Simulation summary

Compound	Symmetry	System	Functional	Surface energy [J/m²]
(12-30)-oriented Nd3MgAlS7 surface	P6_3	-	DFT-r2SCAN	0.81
(010)-oriented CuGe2P3 surface	Cc	-	DFT-r2SCAN	0.88
(221)-oriented Lu2MoO6 surface	C2/c	-	DFT-r2SCAN	0.95
Be3N2 (triberyllium dinitride)	P6_3/mmc	(11-20) face	DFT-r2SCAN	1.84
(010)-oriented Zn20BeS20 surface	P1	-	DFT-r2SCAN	0.44
InGa4As5	P21	(301) surface	r²SCAN+rVV10	0.73
(20-21)-oriented Sr5Pt9P7 surface	P-6	-	r²SCAN+rVV10	1.07
(10-1)-oriented CrVO5 surface	P2_1/m	-	r²SCAN+U+rVV10	0.37